Simulation summary

In3Si2Bi2 (space group C2/m); DFT (LDA); formation energy 0.19 eV per atom
ScMnNiRh (space group Pmmm); optPBE-vdW; volume 14.8 Å³ per atom
RuNbVTa (space group P4mm); MACE-MPA-0 (machine-learned potential) (remark: without LO-TO splitting); highest zone-center phonon frequency 266 cm⁻¹
AlBN2 (space group P-4m2); DFT-PBEsol (remark: without LO-TO splitting); highest zone-center phonon frequency 938 cm⁻¹
TaHf3N4 (space group P-6m2); DFT-r2SCAN; volume 11.3 Å³ per atom
RuTiWTa (space group F-43m); PET-OMAD-S (machine-learned potential); longitudinal speed of sound in a polycrystal 4.902 km/s; transverse speed of sound in a polycrystal 2.413 km/s; elastic Debye temperature 324.9 K
Ca4P2ClI (space group R-3m); r2SCAN+D3(BJ)-ATM; hole mass (harmonic mean over directions) 0.760 m_e
Al3As2Sb (space group Imm2); DFT-r2SCAN; mean electron effective mass 0.33 electron masses